Ir2SnGe (space group P-6m2), 1 + 1 superlattice | PET-OMat-S (machine-learned potential) | ΘD (elastic) 260.9 K
MoCr5AlGa (space group P-4m2), 2 + 2 superlattice | LAK (remark: doubtful: it includes the strain energy of another functional's geometry) | E_form 0.33 eV atom⁻¹
ordered Cr2FeAl0.5Ga0.5 (space group Pmmm, #47), 1/1 superlattice | SOGGA | density of states within about 0.4 eV of the Fermi energy 0.834 states/eV per atom
CuHg2BS4 (space group I-4, #82) | r2SCAN | E_form -0.31 eV atom⁻¹
LaAuIn3 intermetallic (space group I4mm, #107) | HSE06 | E_form -0.60 eV atom⁻¹
ordered Si0.5Ge0.5S2 (space group Pc, #7), 2/2 superlattice | HSE06 (remark: doubtful) | directional harmonic mean hole mass ⟨1/mh*⟩⁻¹ 0.762 m_e
indium chloride (InCl) (space group Fm-3m, #225) | HSE06 | directional harmonic mean hole mass ⟨1/mh*⟩⁻¹ 0.365 m_e
ordered Rb0.5K0.5CuC2 (space group P-4m2, #115), 1/1 superlattice | PET-OMat-S (machine-learned potential) | atomic volume 24.0 Å3/atom
Cd4MgHgSe4Te2 (space group Pmm2, #25), 1/1 superlattice | HSE06 | E_form -0.72 eV atom⁻¹
ordered CuAl0.5Ga0.5O2 (space group P-6m2, #187), 2/2 superlattice | r2SCAN | average electron effective mass 0.69 m_e
HfTiCo2B6 (space group Amm2), 1 + 1 superlattice | PET-OMat-S (machine-learned potential) | ΘD (elastic) 790.5 K
Ti2Co3Ir3 intermetallic (space group R-3m, #166), 1/1 superlattice | PBEsol | E_form -0.48 eV atom⁻¹
LiTaFeSn intermetallic (space group F-43m, #216) | LDA | directional harmonic mean hole mass ⟨1/mh*⟩⁻¹ 0.897 m_e
Y2MnRh2 intermetallic (space group Immm, #71) | BEEF-vdW (remark: doubtful: it includes the strain energy of another functional's geometry) | E_form -0.63 eV atom⁻¹
Mg2SiAl2 (space group P2/m) | HSE06 | density of states within about 0.4 eV of the Fermi energy 0.324 states/eV per atom | highest Γ-point phonon frequency of the simulation cell 356.6 1/cm
lutetium lead carbide (Lu3PbC) (space group Pm-3m, #221) | MACE-MPA-0 (machine-learned potential) | atomic volume 22.0 Å3/atom
NiAuCuIn intermetallic (space group P42/mmc, #131) | HSE06 (remark: doubtful: it includes the strain energy of another functional's geometry) | E_form -0.13 eV atom⁻¹
Zr6SnPb intermetallic (space group P-6m2, #187), 1/1 superlattice | PET-OMat-S (machine-learned potential) | E_form -0.26 eV atom⁻¹
WCo5 (space group Cmmm) | OFR2 | net magnetic moment μ 0.76 Bohr magnetons per atom
YLuTa2S8 (space group P2/m), 1 + 1 superlattice | BEEF-vdW | directional harmonic mean hole mass ⟨1/mh*⟩⁻¹ 0.352 m_e
FeCoPt2Ni2 intermetallic (space group P-6m2, #187), 1/1 superlattice | WC | density of states within about 0.4 eV of the Fermi energy 0.977 states/eV per atom | near-EF spin polarization -56.77 % | highest spin magnetic moment among all atomic sites 2.843 μB | orbital magnetic moment of the most magnetic element 0.059 μB
ordered Sn0.25Si0.75 (space group I-42d, #122) | r2SCAN | average electron effective mass 0.26 m_e
LiHg2InSe2S2 (space group C2, #5), 1/1 superlattice | TASK | average electron effective mass 0.21 m_e
ordered In0.5Ga0.5As0.25P0.25Sb0.5 (space group P2, #3), 1/1 superlattice | PBEsol | E_form -0.13 eV atom⁻¹
Ti6GeSb (space group Amm2, #38), 1/1 superlattice | r2SCAN | mass per unit volume 5.945 g/cm³ | average nearest-neighbor distance ⟨dNN⟩ 2.729 Å | lattice parameter along the a axis 4.652 Å | b 5.521 Å | c 10.48 Å | mean bond length at the Sb site for 12-fold coordination 2.890 Å
PdTeSe (space group P-3m1, #164), 2/2 superlattice | r2SCAN+D3(BJ)+SOC | atomic volume 22.2 Å3/atom
MoRh intermetallic (space group P4/mmm, #123) | r2SCAN | density of states within about 0.4 eV of the Fermi energy 0.576 states/eV per atom
Ba4AgAuO4F2 (space group C2/m, #12) | PBEsol | E_form -2.32 eV atom⁻¹
magnesium copper tin telluride (MgCu2SnTe4) (space group P-42m, #111) | LAK | density of states within about 0.4 eV of the Fermi energy 0.184 states/eV per atom
lanthanum copper zinc silicide (LaCuZn2Si) (space group Imm2, #44) | PBEsol | density of states within about 0.4 eV of the Fermi energy 0.393 states/eV per atom
TiCo2AsP (space group P3m1, #156), 1/1 superlattice | SevenNet-l3i5 (machine-learned potential) | atomic volume 14.0 Å3/atom
mercury arsenide (HgAs2) (space group P63/mmc, #194) | HSE03 | calculated band gap 0.00 eV